First-principles data

r²SCAN+rVV10 gives BiCa₂I (R3̄m, #166) a formation energy of -1.36 eV atom⁻¹.
DFT (r2SCAN) gives CsCuAl2Se4 (Ima2) a formation energy of -1.04 eV atom⁻¹.
DFT (r2SCAN) gives RhNiP₆ (C2/m, #12) a formation energy of -0.47 eV atom⁻¹.
DFT (r2SCAN) gives ThAl₂La₆BaN₆ (Amm2, #38) a formation energy of -1.20 eV atom⁻¹.
DFT (r2SCAN) gives Zr₂Y₆LaNaN₁₀ (P6̄m2, #187) a formation energy of -1.77 eV atom⁻¹.
DFT (PBEsol) predicts that Pd₅MgTe (P4/mmm, #123) has a formation energy of -0.46 eV atom⁻¹.
r²SCAN+rVV10 predicts that Sc₈Ba₁₅Li₈KSi₁₆ (P1, #1) has a formation energy of -0.53 eV atom⁻¹.
DFT (r2SCAN) predicts that Ba₇Sr₆HgO₂₈ (P1, #1) has a formation energy of -1.93 eV atom⁻¹.
DFT (r2SCAN) predicts that SnPa₂O₆ (P1̄, #2) has a formation energy of -3.25 eV atom⁻¹.
r²SCANh gives Ta₁₆CrZn₇O₄₈ (Cmmm, #65) a formation energy of -2.82 eV atom⁻¹.
DFT (r2SCAN) predicts that Al₂GaCoO₆ (R3, #146) has a formation energy of -2.48 eV atom⁻¹.
DFT (r2SCAN) predicts that PbTlTa₂Hf₄B₈ (Imm2, #44) has a formation energy of -0.77 eV atom⁻¹.
r²SCAN+rVV10 gives Ru₄TeSe₇ (Pm, #6) a formation energy of -0.49 eV atom⁻¹.
DFT (r2SCAN) gives Ti₆NaO₁₂ (C2/m, #12) (ISPIN = 1) a formation energy of -3.22 eV atom⁻¹.
DFT (r2SCAN) predicts that CoIrB4 (Pmm2) has a formation energy of -0.08 eV atom⁻¹.
r²SCAN+U+rVV10 gives Mo₂NiO₇ (P2/c, #13) a formation energy of -1.76 eV atom⁻¹.
DFT (r2SCAN) predicts that Cu5Sb2 (Ibam) has a formation energy of 0.09 eV atom⁻¹.
r²SCAN+rVV10 predicts that MgBi₄S₇ (Cm, #8) has a formation energy of -0.59 eV atom⁻¹.
r²SCAN+rVV10 predicts that CuK₃Te₂ (R3̄c, #167) has a formation energy of -0.90 eV atom⁻¹.
hybrid DFT (HSE06) gives Zn₂PCl (I4̄2d, #122) a formation energy of -0.65 eV atom⁻¹.
hybrid DFT (HSE06) predicts that Ga₁₈La₆Ca₅O₆SeS₃₆ (P1, #1) has a formation energy of -1.53 eV atom⁻¹.
DFT (r2SCAN) predicts that AlAc₂P₃ (Pnma, #62) has a formation energy of -1.41 eV atom⁻¹.
r²SCAN+rVV10 gives In₂BaTe₄ (I4̄, #82) a formation energy of -0.90 eV atom⁻¹.
hybrid DFT (HSE06) gives TlGaTe2 (C2) a formation energy of -0.45 eV atom⁻¹.
r²SCAN+rVV10 gives germanium(II) bromide (Pnma, #62) a formation energy of -0.56 eV atom⁻¹.
DFT (r2SCAN) gives NaHoO2 (R-3m) a formation energy of -3.09 eV atom⁻¹.
DFT (r2SCAN) predicts that V2CuAl5 (P4/mmm) has a formation energy of -0.22 eV atom⁻¹.
r²SCAN+rVV10 gives In₁₁Bi₂Se₁₆ (R3̄m, #166) a formation energy of -0.56 eV atom⁻¹.
DFT (r2SCAN) predicts that srilankite Ti₂ZrO₆ has a formation energy of -3.48 eV atom⁻¹.
DFT (r2SCAN) predicts that Tl₂RbI₃ (P3̄m1, #164) has a formation energy of -1.06 eV atom⁻¹.
DFT (r2SCAN) predicts that OsNiLa₂O₆ (P2₁/c, #14) has a formation energy of -2.46 eV atom⁻¹.
r²SCAN+rVV10 gives MnZn₂CdN₁₆H₃₂Cl₈ (P2/m, #10) a formation energy of -0.49 eV atom⁻¹.